Computed values

RPBE predicts that argon solute at the Σ9 (114)[1-10] coincidence-site-lattice symmetric tilt boundary in bcc molybdenum (one segregated atom for every 0.84 nm² of boundary) (remark: the same calculation in r2SCAN missed its lab check) has a segregation energy at the preferred site with respect to the substitutional position in bulk Mo (negative = exothermic) of -2.44 eV.